Calculated properties

Formula	Space group	Case	Method	Remark	Highest Γ-point phonon frequency [cm-1]
H$_{2}$TiWO$_{6}$	R3	-	PET-OMAD-S (machine-learned potential)	without LO-TO splitting	1312
WS$_{2}$ (tungsten disulfide)	-	2D slab	PET-OMAD-S (machine-learned potential)	without LO-TO splitting	429